Simulation summary

The band of the antisymmetric C-H stretch of CH2 bonded to C and N (one mode per cell) at the reacting site after the step O-H* + SiMe3(NEt2) → O-SiMe2(NEt2)* + CH4 on alpha-cristobalite SiO₂ (101) surface carrying 4.9 × 10¹⁴ single silanols/cm² (1.6 nm² surface cell) was studied in rev-vdW-DF2 (remark: the product may have lower forms), where its avg. bond length (stretching bonds) equals 1.103 angstrom.